Pd3SrZn2 [P6/mmm] | r2SCAN | hyperbolic window width 0.12 eV | average interband ε₂ between 800 and 2500 nm 16
Cl3SU [Imma] | r2SCAN+rVV10 | largest spin magnetic moment in an atom-centered sphere 1.14 μ_B | stabilization energy of the best altermagnetic state over the best competing magnetic state -0.9 meV per magnetic atom
Rb3MoF6 [P21/c] | r2SCAN+U | principal EFG component Vzz at the Mo site 0.55 ×10²¹ V/m² | molybdenum electric field gradient (EFG) asymmetry parameter 0.34 | Mo quadrupolar coupling constant CQ (absolute value) 0.291 MHz | frequency of the uppermost Mo NQR line 0.085 MHz
TiNi6Al3 [P21/m] | r2SCAN | cell volume per atom 11.7 Å³/atom